Calculated properties

Formula  Space group  Case  Functional  Remark  Result
the reaction Al(CH3)2Cl2* → Al(CH3)2Cl* + Cl* on Al-terminated Ni2Al3(10-11)  -  -  rev-vdW-DF2  -  Al-Cl separation at the saddle point for the dissociating bond 3.06 Å; rigid-slab imaginary frequency at the first-order saddle point, given as a positive number 37 cm^-1; net charge on the adsorbate at the saddle point (Bader partitioning) -1.36 e; ZPE difference between transition state and initial state -0.01 eV
rutile GeO2  P42/mnm, No. 136  W incorporated on the Ge sublattice (WGe), +1 charge state with 1 unpaired spin, without phonon-carrier scattering, isotropic average  r2SCAN + T-matrix and Boltzmann transport  this method missed its lab check on dopants that give free carriers; the defect's scattering is probably a little low; leaves out scattering by the defect's spin or reorientation  concentration of defects at which the phonon thermal conductivity at 300 K falls by 10% 2.6e+19 per cm³; concentration of defects at which the phonon thermal conductivity at 300 K falls by 50% 5e+20 per cm³
Cu(dmap)2 + H → Cu(CH3N(CH3)CH2C(CH3)O)(dmap) + H2 abstraction channel in the gas phase  -  dmap: 1-dimethylamino-2-propoxide  r2SCAN-D4//ωB97X-D3(BJ)  the same calculation in ωB97M-V missed its lab check on activation energies; spin-contaminated  298 K activation enthalpy for the singlet channel measured from the separated-reactant asymptote -25.8 kJ mol⁻¹
aqueous oxidation of the Si-P bond of SiH2(OH)-PH2 (a cluster model of phosphorus-doped silicon) by H2O2 with HF  -  3 further explicit H2O molecules, [etchant] 1 M, preassociated, alternative path, multistep oxidation pathway  ωB97M-V/SMD//B3LYP-D4  this method missed its lab check  free energy of activation ΔG_act (25 °C, max. rise from reactants or any prior minimum) 111.9 kJ mol⁻¹
wurtzite AlN  -  W incorporated on the Al sublattice (WAl), charge -1, spin 2, about Cs symmetry, nucleus: Al with 4 N at 1.83 to 1.90 Å, 3.32 Å from the atom with the most spin, mean of 2 alike  DD-PBE0 on HSE06 geometries  sensitive to the k-mesh  aluminum-27 nuclear quadrupole coupling eQV_zz/h -3.67 MHz; net unpaired spin inside the atomic Voronoi polyhedron 0.024 electrons
In-Ga-O in the amorphous phase (In:Ga at. ratio 1:2)  -  48 Ga atoms, undefected host, quenched structure no. 8  r2SCAN  not checked against measurements; a learned potential made the glass  std dev of initial-state ΔBE(Ga 1s) over atomic sites 0.27 eV; most negative deviation of the initial-state gallium 1s binding energy from its mean -0.59 eV; max. initial-state Ga 1s BE shift (vs. the mean of these Ga atoms) 0.47 eV
interfacial Cl replacing Si in the CSL-matched interface of Ru(0001) with B20 CoSi(001)  -  one solute atom per 0.96 nm², with Ru strained 2.5% and -1.4% to fit a 5:15 surface-cell match at 11.6° rotation  RPBE  the same calculation in r2SCAN missed its lab check; an idealized interface, with no sites tried inside the Ru; the interface was relaxed in a higher electronic state; the host has moments that may be an artifact; the conductor would break within itself first  Rice-Wang ΔW_sep per solute, solute retained on the cleaved Ru surface (< 0 embrittling) -3.28 eV
hydroxylated monoclinic HfO2(-111), with 2.3 terminal OH and 2.3 bridging OH per nm²  -  ordered monolayer of the aminosilane C10H17NSi (O-H* + R-SiMe2(NMe2) → O-SiMe2R* + HNMe2, R = phenyl), 2.29 molecules per nm², 1 per cell  rev-vdW-DF2  this kind of calculation missed its lab check  monolayer thickness d between the uppermost atoms of the uncoated substrate and of the molecules, neglecting H 4.5 Å
gas-phase ligand exchange between MoH(O)2Cl and BH3 to form MoH2(O)2 and BH2Cl  -  -  r2SCAN-D4//ωB97X-D3(BJ)  not checked against measurements  enthalpy change of the reaction at 298 K 56.2 kJ mol⁻¹
SiC  P63mc, No. 186  cleavage along the (01-12) plane, 4H polytype, a corrugated cut whose sides interlock by 0.10 Å, with C outermost on one side and Si on the other  r2SCAN  -  decohesion stress at 0.15 Å opening without atomic relaxation 34.9 GPa; decohesion stress at 0.3 Å opening without atomic relaxation 55.8 GPa; decohesion stress at 0.45 Å opening without atomic relaxation 66.7 GPa; decohesion stress at 0.6 Å opening without atomic relaxation 70.6 GPa; decohesion stress at 0.65 Å opening without atomic relaxation 70.8 GPa; decohesion stress at 0.8 Å opening without atomic relaxation 68.6 GPa
ZrSSe-on-HfSe2 bilayer, with the ZrSSe layer ordered S-Zr-Se upward, going from AbC AbC to AbC BcA stacking by sliding  -  anion positions in capital letters, lowest plane first, strained to remove the lattice mismatch  optB86b-vdW  not checked against measurements  lattice parameter 3.718 Å; change in the electrostatic potential step (top vacuum minus bottom vacuum) -40.9 mV; switchable 2D polarization (half the absolute change in out-of-plane dipole moment per unit area) 0.181 pC/m
decomposition of adsorbed cyclo[CH(O)CH2CH2CHCHCH2CH2CH] to adsorbed 1,5-cyclooctadiene and adsorbed O on Rh(100)  -  cod: 1,5-cyclooctadiene  harmonic transition-state theory on optB88-vdW//rev-vdW-DF2  the same calculation in rev-vdW-DF2 missed its lab check on barriers  log₁₀ of the forward rate constant kf (s⁻¹) at 200 °C 5.7; log₁₀ of the forward rate constant kf (s⁻¹) at 300 °C 7.1; log₁₀ of the forward rate constant kf (s⁻¹) at 400 °C 8.1; log10 of the reverse rate constant in s⁻¹ at 300 °C, per site at unit coverages 1.8
antipolar orthorhombic (Pbca) ZrO2 with uncompensated vacancies on 3.12% of the O sites  -  clamped to the polar phase's (001) plane at -2% biaxial strain, in its own lowest orientation, Zr32O62 cell  LDA  not checked against measurements  theoretical VBM–CBM gap (counting any defect levels) 0.89 eV
pristine (111) facet of Au  -  ordered monolayer of the phosphonic acid C11H26NO3P (R-PO(OH)2 → RPO3H* + ½ H2, R = 11-aminoundecyl), coverage 3.92 molecules nm⁻², 2 per surface cell  r2SCAN+rVV10 on rev-vdW-DF2 geometries  not checked against measurements; without the herringbone reconstruction  per-molecule reaction energy ΔEr (from the uncoated surface and gaseous reactant, ΔEr < 0 favorable) -1.51 eV; work function of the bare surface 5.30 eV
Si vacancy with added H near the interface of SiO2 on Si0.75Ge0.25(001) strained to Si  -  z = 3.5 Å into Si0.75Ge0.25, with z = 0 at interface 1  HISS  one site in one model; shallow levels aren't counted; a nearby site is lower; the defect moves or rebonds away from this site  thermodynamically stable charge state for EF at the Si0.75Ge0.25 valence band maximum 0.00 e; lowest-energy charge state with the Fermi level at the Si0.75Ge0.25 CBM -1 e
Ga-Zn-O in the amorphous phase (Ga:Zn at. ratio 5:1)  -  O atom (bonded to 2 Ga and 1 Zn; 3.31 Å from the defect) at an O vacancy holding one H (charge +1; as H on metal; the missing O was bonded to 2 Ga and 1 Zn; nearest metals Ga at 1.6 Å, Zn at 2.3 Å, Ga at 2.8 Å, Ga at 2.8 Å and Ga at 3.2 Å)  HSE06 on r2SCAN geometries  such values missed their lab check; a learned potential made the glass  electric quadrupole coupling constant C_Q of the O-17 nucleus 6.06 MHz
Pca2₁ Hf0.5Zr0.5O2 with Sr on 6.25% and Ta on 12.5% of the cation sites  -  fully relaxed Hf13Zr13Ta4Sr2O64 supercell, one special quasi-random structure  LDA  not checked against measurements  arithmetic mean of the Voigt and Reuss bulk moduli 222 GPa; modulus of rigidity (Hill average) 101 GPa
α-cristobalite SiO2(101), Si–H coverage 4.9 nm⁻²  -  one impact of a neutral 25 eV Ar atom, straight down the normal, aimed 0.66 Å off the H atom sitting 0.8 Å above the top and 1.16 Å off the Si atom sitting 0.5 Å below the top, slab at 0 K  RPBE on r2SCAN geometries  not checked against measurements; an atom too slow to escape was removed all the same; one trajectory, not a mean  lasting change in total energy on going from the undisturbed target and free incident particle to the relaxed target plus any departed particles at rest 4.05 eV
IrCl* on Al/Ir-terminated IrAl(110) precovered with 4.9 I*/nm²  -  cell cross-section 1.02 nm^2  RPBE//rev-vdW-DF2  the same calculation in rev-vdW-DF2 missed its lab check on clean surfaces  reaction energy of formation from solid iridium, gaseous HCl and gaseous H2 0.59 eV; ΔE_ads relative to the clean surface (positive = weaker adsorption) 0.38 eV
hydroxylated monoclinic-phase ZrO2(001) at 7.5 bridging OH per nm²  -  reaction O-Zr(C5H5)(NMe2)2* + H2O → O-Zr(C5H5)(NMe2)(OH)* + HNMe2 (co-reactant's ligand exchange; following O-H* + ZrCp(NMe2)3 → O-Zr(C5H5)(NMe2)2* + HNMe2; the grafted Zr is bonded to two O and one OH of the surface), slab area 1.07 nm² per cell  rev-vdW-DF2//r2SCAN+rVV10  r2SCAN+rVV10 missed its lab check on barriers; a higher saddle may lie on the way; the barrier may be largely the molecule's release from another site; the path ends above the lowest product, and the step's own rise may be far lower  maximum rise in energy from any state to a later one on the full reaction and desorption profile 0.82 eV
Ru substituting for Co at the Σ3 (112)[1-10] symmetric tilt grain boundary in fluorite CoSi2  -  one solute atom per 1.04 nm²  r2SCAN  not checked against measurements; the fracture surfaces are metastable  Rice-Wang strengthening energy per solute atom (positive = strengthening, negative = embrittling), solute in its most stable site on either fracture surface -0.06 eV; ΔW_sep per unit area with the solute on its preferred fracture surface, at the most stable site -0.01 J/m^2; surface segregation energy from a substitutional site in bulk CoSi2, solute at its most stable site on either fracture surface (negative if bound) -1.08 eV
cubic Y2O3  Ia-3, No. 206  pair made of F incorporated on the O sublattice and an O monovacancy (FO–VO), charge 0, spin 1/2, about C1 symmetry, nucleus: O with 4 Y at 2.21 to 2.29 Å, 4.4 Å from the atom with the most spin  DD-PBE0 on HSE06 geometries  the sign means little, as η is near 1  ¹⁷O quadrupole coupling constant 1.10 MHz
amorphous InGaZnO4 with a low mass density of 4.75 g cm⁻³  -  O atom (bonded to 2 In and 2 Zn; 3.93 Å from the defect) at an O vacancy (charge +2; the missing O was bonded to 2 In and 1 Ga; nearest metals Ga at 2.1 Å, In at 2.3 Å, In at 3.2 Å, In at 3.2 Å and Zn at 4.0 Å)  r2SCAN  not checked against measurements; a learned potential made the glass; includes a lasting rearrangement of the glass; without the cell's charged background, about 0.2 eV higher per unit of positive charge; with the core hole its sign may differ  O 1s binding energy shift without final-state effects, relative to the O average in the defect-free film 0.31 eV; O 1s binding energy shift without final-state effects, relative to the same atom in the absence of the defect 0.22 eV
gaseous acetic acid (AcOH)  -  O atom (bonded to C), in the isolated-molecule limit  CCSD(T) with a fixed core hole on r2SCAN+rVV10 geometries  -  O 1s BE shift from O with 2 bonded H neighbors in H2O vapor -1.54 eV